DFT results

## monoclinic RbCdInI4Br2 (C2, #5), biaxial ε_∥ = +0.75%, (001) plane
vdW-DF2 results
remark: doubtful: it relaxed to a cell whose proportions differ from the given one's by over 8%
cell volume per atom: 45 Å³/atom

## Ta5Nb3 (Im-3m)
r²SCAN results
cell volume per atom: 18 Å³/atom

## Ba2CoPtN (P4/mmm), at 4 GPa
GGA-PBEsol results
density of states within about 0.4 eV of the Fermi energy: 0.429 states/eV per atom
largest local magnetic moment (spin contribution): 0.720 μ_B

## orthorhombic ordered Si0.5Ge0.375Sn0.125 (Pmm2, #25), biaxial ε_∥ = +1.5%, (010) plane
GFN1-xTB (tight binding) results
remark: without LO-TO splitting
highest-frequency Γ mode without LO–TO splitting: 347 1/cm